Calculated properties

Calculations on a neutral Bi vacancy defect in Na₂BiSbTe₄ (#10) (32-atom supercell, referenced to the pure elements) with LDA yield a formation energy of 3.13 eV.
Calculations on Zn at the Mn position in MnFePd₃Ni₃ (#99) (1 out of 4) with PBEsol yield a lattice parameter along the a axis of 3.719 Å, a lattice constant c of 7.222 Å, a ⟨d⟩ from the doped site to its 12 NNs of 2.659 Å and a change in cell volume per atom of -0.144 %.
Calculations on the (0 1 0) Pd₂Bi surface (#36) (18.2 Å thin film) with r2SCAN yield a DOS within ~0.2 eV of E_F of 0.403 states/eV per atom.
With r2SCAN, we obtain for the (001) surface of YPdAl (Pnma) (3.8 Å film) an E_surf of 1.33 J/m^2.
Calculations on the (1 0 0) Hf₄RhPd surface (#65) (9.2 Å thin film) with r²SCAN+SOC (remark: doubtful: it includes the strain energy of another functional's geometry) yield an E_surf of 1.95 J/m^2.
With MACE-MPA-0 (machine-learned potential), we obtain for HgGeO₃ (#167) a ΔH_f of -1.07 eV per atom.
Calculations on the (11-20) surface of Bi2SbTe (R-3m) (11.5 Å film) with PBEsol (remark: doubtful) yield a vacuum work function of 4.29 eV.
With r²SCAN+rVV10+SOC, we obtain for As at the Sb position (3-fold site) in InSb₂Se₃ (#164) (1 out of 12) (remark: doubtful: it includes the strain energy of another functional's geometry) a substitution energy E_sub of -0.10 eV.
Calculations on Zn₄S₃Te (#8) with r²SCANh yield a calculated largest energy gap near the Fermi level of 1.993 eV and a calculated ε(lowest unoccupied) − ε(highest occupied) of 1.993 eV.
With MS-B86bl, we obtain for WMoCrC₃ (#38) a DOS within ~0.4 eV of E_F of 0.251 states/eV per atom.
Calculations on MgPd₅Al₄ (#123) with PBEsol yield a DOS within ~0.2 eV of E_F of 0.354 states/eV per atom.
Calculations on LuSc₃C₂F₄ (#8) with PBEsol (remark: doubtful) yield a relative permittivity ε_r (electronic contribution, averaged over directions) of 7.397 and a n_avg (long-wavelength limit, mean over directions) of 2.720.